{"formula": "Y7Pt3", "sg": "P63mc", "xc": "GGA-PBE", "volume [Å³/atom]": 27}